CuAl2-type NiTa$_{2}$ (space group I4/mcm, No. 140), +1% biaxial strain in the (100) plane; r2SCAN; DOS near E$_{F}$ (about ±0.2 eV): 0.872 states/eV per atom; strain energy per atom: 3.498 meV/atom; ⟨σ$_{∥}$⟩ (tension positive): 3.571 GPa
1T-S$_{2}$Ti (space group P-3m1, No. 164), +1.12% shear strain between [11-20] and [1-100]; LDA; DOS near E$_{F}$ (about ±0.2 eV): 0.184 states/eV per atom; ⟨v$_{F}$⟩: 2.854 10⁵ m/s
Ag$_{2}$NiSi (space group I4/mmm, No. 139); r2SCAN+rVV10; DOS near E$_{F}$ (about ±0.2 eV): 0.399 states/eV per atom; ⟨v$_{F}$⟩: 7.177 10⁵ m/s
AlInPd$_{2}$Ti$_{2}$Zn$_{2}$ (space group P-4m2, No. 115); LDA; DOS near E$_{F}$ (about ±0.2 eV): 0.498 states/eV per atom